1. Sr4PdAu3 in No. 25, +1.5% uniaxial strain along [001], other dimensions held: GGA-PBEsol (remark: doubtful) average DOS within approximately ±0.2 eV of the Fermi level 0.480 states/eV per atom
2. LiZrIrSn in No. 215: HSE calculated band gap Eg 0.00 eV
3. LaGdNi4Ga2 in P-6m2: GGA-PBEsol a-axis length 4.131 Å, c lattice constant 9.151 Å, crystallographic density Dx 8.233 g/cm3, ⟨dNN⟩ 2.513 Å, shortest Gd–neighbor distance in the first coordination shell 2.694 Å, distance from gadolinium to the furthest atom in its first coordination sphere 3.236 Å
4. CoPtPdCu in No. 216: r²SCAN formation energy -0.02 eV atom⁻¹
5. C10H8N2S in No. 2: HSE06+D3(BJ) (remark: without LO-TO splitting) maximum zone-center phonon frequency (no LO-TO splitting) 3243 cm^-1
6. Sb2SSe2 in No. 12, at 0.5 GPa: mTASK (remark: doubtful) orientationally averaged effective hole mass (harmonic average) 0.470 m0
7. TaCo3 in No. 139, on the lattice of TaIr3: GGA-PBEsol bulk elastic modulus 65 GPa
8. Sm2Cu2In in No. 65: GGA-PBEsol average DOS within approximately ±0.2 eV of the Fermi level 3.971 states/eV per atom, DOS spin polarization near EF 86.03 %, highest spin magnetic moment among all atomic sites 5.456 μ_B
9. C15 HfW2 in Fd-3m, on the lattice of TaW2: r²SCAN average DOS within approximately ±0.2 eV of the Fermi level 0.368 states/eV per atom, G_VRH 113.8 GPa, Young's modulus (Voigt–Reuss–Hill average) 300.9 GPa, elastic constant C11 412.1 GPa, elastic constant C12 216.3 GPa, elastic constant C44 125.9 GPa
10. Mg2Cd3S3Se2 in No. 44: mBJ orientationally averaged effective hole mass (harmonic average) 0.783 m0
11. MnRhNiGa in No. 47: AM05 net magnetization 1.10 μB per atom
12. Ni2CuIn4 in No. 166: r2SCAN+rVV10 average DOS within approximately ±0.2 eV of the Fermi level 0.506 states/eV per atom
13. Ti3Se4 in C2/m, +0.75% uniaxial strain along [001]: PBEsol+DMFT largest lasting magnetic moment of any d shell in the paramagnetic regime 0.470 μ_B, highest instantaneous on-site magnetic moment of the d electrons 1.598 μ_B, quasiparticle mass renormalization 1.371
14. TaPtS2Se2 in No. 10, at 4 GPa: r2SCAN+D3(BJ) average DOS within approximately ±0.2 eV of the Fermi level 0.535 states/eV per atom
15. K2CdZnF6 in No. 225: HLE16 calculated Eg^dir 6.376 eV
16. bismuth orthoniobate (BiNbO4) in No. 141: GGA-PBEsol bulk elastic modulus 122 GPa
17. Sc2BiS in No. 166: SevenNet-l3i5 (machine-learned potential) bulk elastic modulus 83 GPa
18. Mo6Al7 in No. 166, +1% uniaxial strain along [0001]: r²SCAN average DOS within approximately ±0.4 eV of the Fermi level 0.541 states/eV per atom, strain energy 1.502 meV per atom, σ_uniaxial (tensile > 0) 3.343 GPa
19. aluminum orthovanadate (AlVO4) in No. 63: r²SCAN transverse acoustic velocity vT in polycrystalline form 4.541 km s⁻¹, Debye temperature (elastic) 679.1 K
20. RbUO3Cl in No. 11, +3% uniaxial strain along [100]: HSE calculated Eg^dir 3.835 eV
21. Y5Rh2O12 in No. 12, at 4 GPa: MACE-MPA-0 (machine-learned potential) mean atomic volume 13.1 Å³/atom
22. ScAuIn5 in No. 123: GGA-PBEsol lowest q = 0 optical phonon frequency ν_opt (minus sign if imaginary) 47.57 cm^-1
23. hexagonal diamond elemental silicon, +0.75% shear strain between [0001] and [1-100]: GFN1-xTB (tight binding) (remark: doubtful) electron effective mass m* 0.34 m0; vs experimental value: unstrained Si (phase not stated): electron mass = 0.19 m_e (light electrons (smaller of two masses))
24. LuVNO in No. 123, +4.5% biaxial strain in the (001) plane: GGA-PBEsol mean atomic volume 12.2 Å³/atom